Calculated properties

SiH4 adsorbed on Ni/Si-terminated NiSi(111) precovered with 6.9 Cl per nm², 1.16 nm² cell by r2SCAN+rVV10//rev-vdW-DF2 (remark: the same calculation in rev-vdW-DF2 missed its lab check on clean surfaces; it binds differently on the clean surface) => change in adsorption energy relative to the clean surface (positive = weaker binding) -0.07 eV
monoclinic hafnium dioxide (space group P2_1/c), Sn–N complex (Sn_Hf–N_O), charge +2, spin 1/2, on the O site with 3 Hf at a mean 2.08 Å, about C1 symmetry, nucleus: Hf with 6 O at 2.05 to 2.23 Å and 1 N at 2.24 Å, 2.24 Å from the atom with the most spin by PBEsol on HSE06 geometries (remark: the isotropic part lacks core polarization) => A_iso(¹⁷⁷Hf) -12.9 MHz, ¹⁷⁷Hf anisotropic hyperfine parameter b (A∥ = a + 2b) -0.66 MHz
reaction 2 MoCp2Cl2(g) + 10 N2H4(g) → Mo(s) + MoCl4(g) + 20 HCN(g) + 20 H2(g) by CCSD(T) with measured sublimation enthalpies => ΔH(298 K) of reaction 13.71 eV
hexagonal La2O3 (space group P-3m1), Cu on La's site by hybrid DFT (HSE06) (remark: less sure for a partly filled d or f shell; r2SCAN misplaces the host's 4f levels; a charge may not be stable; the carriers may be the host's own; the host's gap may be too narrow; this method missed its lab check) => double donor level (2+/1+) above E_v 1.16 eV, double donor level (2+/1+) below E_c 4.07 eV, donor level (1+/0) above E_v 1.28 eV, donor level (1+/0) below E_c 3.96 eV
Ge_Si in Ti5Si3(0001) (top surface layer, Si/Ti-terminated) by rev-vdW-DF2 => height h of Ge above the top atoms of the bare surface 0.12 angstrom, Ge off-centering distance 0.12 angstrom, nearest-neighbor Ge–Ti distance 2.57 angstrom, q_Bader(Ge) -1.32 e, Δr_max (host atoms) 0.04 angstrom
HNMe2 adsorbed on α-quartz SiO2(10-10) with 7.6 vicinal silanols per nm², coverage 0.76 per nm², reacted: C2H8N (with H from the surface, unbound) by RPBE-D3//r2SCAN+rVV10 (remark: the same calculation in r2SCAN+rVV10 missed its lab check; other products may be lower) => energy change on reactive adsorption of the gas-phase molecule (negative if exothermic) -0.93 eV
reaction cyclo[C(CH3)(SiI)CHCHCHCH]* → cyclo[C(CH3)(Si)CHCHCHCH]* + I* on Si-terminated HfSi(210) (axes b < c < a) by harmonic transition-state theory on r2SCAN+rVV10//rev-vdW-DF2 (remark: the same calculation in rev-vdW-DF2 missed its lab check on barriers; no saddle, as the path falls straight to the products) => log10(k_1/s⁻¹), forward step, T = 200 °C 9.5, log10(k_1/s⁻¹), forward step, T = 300 °C 10.0, log10(k_1/s⁻¹), forward step, T = 400 °C 10.4, log10 of the site-normalized backward rate constant in s⁻¹ at unit coverages, 300 °C 11.6
zinc-blende indium monophosphide (space group F-43m), Sb_i migration, path: the lowest for long-range travel, charge +1 by hybrid DFT (HSE06) (remark: a rival form or path lies close; the same calculation in r2SCAN missed its lab check) => volume of migration, defined as +∂E_m/∂p -3.3 Å³, lowest slope of migration energy vs. tensile biaxial strain in the (001) plane among hop orientations -5 meV/%, rate of change of the diffusion barrier with equibiaxial tensile strain in the (001) plane, highest value over orientations 23 meV/%, min. dE_m/dε over orientations (uniaxial stress ∥ [110], tensile ε > 0) -64 meV/%, maximum strain derivative of the migration barrier over orientations, uniaxial stress along [110] (tensile strain positive) 59 meV/%
bare Ir(111) surface, ordered monolayer of the sulfonic acid C6H6O3S (R-SO3H → RSO3* + ½ H2, R = phenyl), packing density 4.49 molecules/nm², 2 per supercell by rev-vdW-DF2 (remark: this kind of calculation missed its lab check; such changes were mostly too negative) => Φ_coated − Φ_uncoated -3.36 eV
AbbA CbA-stacked HfSSe/GaSe heterobilayer with HfSSe on top (S-Hf-Se from the bottom), stacking listed bottom to top, anions in uppercase, layers strained to a common in-plane lattice constant by rev-vdW-DF2 (remark: not checked against measurements) => electrostatic potential difference (vacuum above minus vacuum below) -47.9 mV, interlayer shear mode of rigid layers 14.2 cm-1, rigid-layer LBM frequency 26.9 cm-1
amorphous Al2O3 bearing 7.2 OH groups per square nanometer, N atom (bonded to 2 C and Ta, and to Al of the surface) of intact adsorbed Ta(NMe2)5, adsorption density 0.45 nm⁻² by r2SCAN on r2SCAN+rVV10 geometries (remark: one small patch, and a learned potential made the glass; the surface is metastable, as it has a lower form; partly dissociated, with a bond stretched by over 18%; at best metastable, as a reacted form is lower; a bond of the surface opens) => Bader charge on N in the ground state -1.39 e, Bader charge on core-ionised N, counting the hole's positive charge -1.26 e, adsorbate Bader electron gain in the core-hole state (overstates charge transfer) 0.12
bare θ-TaN(0001), ending in Ta, ordered monolayer of the phosphonic acid C8H19O3P (R-PO(OH)2 → RPO3H* + ½ H2, R = octyl), 3.84 molecules per nm², 2 per cell by rev-vdW-DF2 (remark: not checked against measurements) => work function of the bare surface 5.29 eV